DFT results

PBE predicts that the neutral point defect Va_Ge (site 1 of 7) in ordered Ge₀.₈₇₅Si₀.₁₂₅ (space group #156) (Si-rich limit, 32-atom supercell) has a formation energy of 2.28 eV.
PBEsol gives the neutral point defect Va_W (site 2 of 2) in Ti₂W₂Cu (space group #8) (25-site supercell, all Δμ = 0 relative to the elemental phases) a formation energy of 2.05 eV.
PBE+D3 predicts that the neutral point defect Va_O (site 5 of 8) in ordered Cd₀.₂₅Zn₀.₇₅O (space group #8) (32-site supercell, all Δμ = 0 relative to the elemental phases) (remark: doubtful: it includes the strain energy of another functional's geometry) has a formation energy of 3.75 eV.
PBE gives the neutral point defect Va_Sc (site 4 of 4) in Sc₅Ta₅Ge₆ (space group #6) (32-site supercell, all Δμ = 0 relative to the elemental phases) a formation energy of 2.62 eV.
WC predicts that the neutral point defect Li_Pd in Li₂PdAl (space group #216) (32-site supercell, all Δμ = 0 relative to the elemental phases) (remark: doubtful: it includes the strain energy of another functional's geometry) has a formation energy of 1.71 eV.
PBE gives the neutral point defect Va_O in MnO (space group #166) (Mn-rich limit, 28-atom supercell) a formation energy of 1.41 eV.
r²SCAN predicts that the neutral point defect Si_Sn in Si₃Ge₂Sn (space group #156) (24-site supercell, all Δμ = 0 relative to the elemental phases) (remark: doubtful: it includes the strain energy of another functional's geometry) has a formation energy of -0.45 eV.
r2SCAN+D4 gives the neutral point defect P_Li in NaLiAsPN₄ (space group #82) (32-site supercell, all Δμ = 0 relative to the elemental phases) a formation energy of 5.75 eV.
rSCAN gives a neutral Si-on-Ge antisite (site 1 of 6) in Ge3Si4 (space group P1) (28-atom cell, Si-rich) (remark: doubtful: it includes the strain energy of another functional's geometry) a formation energy of 0.03 eV.
PBEsol predicts that a neutral As vacancy in Ga4AsSb3 (space group R3m) (32-atom cell, from the pure elements) has a formation energy of 2.46 eV.
r²SCAN predicts that the neutral point defect Liᵢ in ordered Ga₀.₂₅Al₀.₇₅N (space group #8) (32-site supercell, all Δμ = 0 relative to the elemental phases) (remark: doubtful: it includes the strain energy of another functional's geometry) has a formation energy of 3.50 eV.
PBE predicts that the neutral point defect Va_O (site 1 of 4) in ordered Hf₀.₅Ti₀.₅O₂ (space group #12) (36-site supercell, all Δμ = 0 relative to the elemental phases) has a formation energy of 6.06 eV.
LDA predicts that the neutral point defect Va_Cs (3-fold site) in Cs₅AgSe₃ (space group #157) (27-site supercell, all Δμ = 0 relative to the elemental phases) (remark: doubtful: it includes the strain energy of another functional's geometry) has a formation energy of 2.00 eV.
MACE-MPA-0 (machine-learned potential) predicts that the neutral point defect Hᵢ in SiO₂ (space group #1) (O-rich limit, 24-atom supercell) has a formation energy of 2.17 eV.
PBEsol gives a neutral Ta vacancy (site 1 of 2) in LiAgTa2O6 (space group R3) (40-atom cell, from the pure elements) a formation energy of 12.80 eV.
PBE gives the neutral point defect In_Sc (site 2 of 3) in Sc₅InN₆ (space group #10) (24-site supercell, all Δμ = 0 relative to the elemental phases) (remark: doubtful: it includes the strain energy of another functional's geometry) a formation energy of 4.77 eV.